With rev-vdW-DF2, we obtain for the decomposition of surface-bound BF3 to surface-bound BF2 and fluorine adatom on Mo(111) a F-B distance in the transition state (breaking bond) of 2.02 Å, a magnitude of the transition state's imaginary frequency (rigid slab) of 246 cm-1, a net Bader charge on the adsorbate in the transition state of -1.06 e and a zero-point correction to the forward barrier of -0.03 eV.
With rev-vdW-DF2, we obtain for the decomposition of surface-bound BF2 to surface-bound BF and fluorine adatom on Rh(111) a F-B distance in the transition state (breaking bond) of 2.23 Å, a magnitude of the transition state's imaginary frequency (rigid slab) of 244 cm-1, a net Bader charge on the adsorbate in the transition state of -0.27 e and a zero-point correction to the forward barrier of -0.06 eV.